Simulation summary

TiGaAcSrO₆(111) slab (P2₁/m), another termination by r²SCAN -> surface energy σ 1.46 J m-2
TiZrN₂(10-14) slab (R-3m) by r²SCAN -> surface energy σ 1.50 J m-2